Computed values

Co5Ni4CuAg2 (space group Cm) by DFT-PBEsol (remark: doubtful: the cells may differ in a second way, such as a distortion that only some of them made, so their differences needn't come from the stated change) → mixing energy relative to Co$_5$Ni$_4$Cu$_3$ and Co$_5$Ni$_4$Ag$_3$ in the Cm structure 32.83 meV/atom